compound, system, functional, remark, result
the gas-phase ligand exchange TiI4 + Al(C2H5)3 → Ti(C2H5)I3 + Al(C2H5)2I, -, transition-state theory with Eckart tunneling on ωB97M-V//ωB97X-D3(BJ), "not checked against measurements; overstated, as the saddle lies below the reactants", "log10 of the reaction probability per collision (100 °C, high-pressure limit) -5.0; log10 of the reaction probability per collision (200 °C, high-pressure limit) -5.3; log10 of the reaction probability per collision (300 °C, high-pressure limit) -5.5; log10 of the reaction probability per collision (400 °C, high-pressure limit) -5.6"
neutral Ar atom interacting with a neutral Se atom in vacuum, "lowest-energy electronic solution found, head-on encounter, energy as E_CM", scalar-relativistic CCSD(T), not checked against measurements, distance of closest approach (at 1 eV) 2.454 Å; distance of closest approach (at 3 eV) 1.912 Å; distance of closest approach (at 10 eV) 1.586 Å; distance of closest approach (at 30 eV) 1.322 Å; distance of closest approach (at 100 eV) 1.036 Å; distance of closest approach (at 300 eV) 0.765 Å
the gas-phase reaction Ti(SiMe3)(OMe)3 → Ti(OMe)3 + SiMe3, -, CCSD(T)//PBE0-D3(BJ), not checked against measurements, bond dissociation enthalpy at 298 K 207.7 kJ/mol
Cu(111) + 18.2 F/nm² (adsorbed on the bare surface), "reaction HF(g) → F(surface) + 1/2 H2(g), A = 0.66 nm² per surface cell", r2SCAN+rVV10, "this method missed its lab check; a rebuilt layer, which a real surface needn't reach", mean reaction energy (from zero up to this coverage) -0.07 eV